Calculations on Sb4S3Te2Se (space group Pm) with DFT (r2SCAN) (remark: doubtful: it includes the strain energy of another functional's geometry) yield a ΔE_mix vs. P21/m Sb4S3Se3 and P21/m Sb4S3Te3 of 4.386 meV/atom.